DFT results

According to r2SCAN+rVV10, the band of the rock of PH2 bonded to Si (one mode per cell) at the reacting site after the step PH3(g) → PH2* + H* (at two neighbouring top atoms (bare Si and bare Si)) on otherwise H-covered Si(111) (1.2 nm² cell) (remark: not checked against measurements; this method's intensities are noisy on Si and Ge, and weak ones by twofold or more; the product may have lower forms) has an IR intensity per cell with the field normal to the surface of 0.0 km/mol.
At the DFT (PBEsol) level, the band of the rock of CH3 bonded to C (mixed with the C-C stretch of CH2 bonded to C and Si; skeletal bend at Si bonded to C, two Cl and O; the lower in wavenumber of 2 such; one mode per cell) at the reacting site after the step O-H* + Si(nPr)Cl3 → O-Si(nPr)Cl2* + HCl on (101) surface of α-cristobalite SiO₂ with 4.9 Q³ silanols/nm² (lateral cell size 1.6 nm²) (remark: not checked against measurements; the product may have lower forms) shows an IR intensity per cell with the field normal to the surface of 0.0 km/mol.
According to r2SCAN+rVV10, the band of the antisymmetric W-F stretch of F bonded to W (one mode per cell) at the reacting site after the step O-H* + WF6 → O-WF5* + HF on hydroxylated m-HfO₂(1̄11) (2.3 terminal OH and 2.3 μ-OH per nm²) (lateral cell size 1.3 nm²) (remark: not checked against measurements; the product may have lower forms) has an IR intensity per cell with the field normal to the surface of 0.2 km/mol.
At the r2SCAN+rVV10 level, the band of the rock of NH2 bonded to Si (2 modes per cell) at the reacting site before the step N-H* + SiMe3Cl → N-SiMe3* + HCl on (0001) face of beta-Si₃N₄ carrying 6.0 NH₂ sites and 6.0 NH sites per nm² (lateral cell size 1.5 nm²) (remark: not checked against measurements) shows an IR intensity per cell with the field normal to the surface of 2.7 km/mol.